Computed values

ordered InSe₀.₅S₀.₅, neutral vacant indium site (Va_In) (next to 1 In, 2 S and 1 Se) in a sheet, 32-atom supercell, elemental reference states
functional: PET-OMat-S (machine-learned potential)
formation energy: 2.03 eV

NbHfPb₂O₆ [I4mm], neutral vacant oxygen site (Va_O) (site 3 of 3), 30-atom supercell, elemental reference states
functional: PBEsol
formation energy: 4.83 eV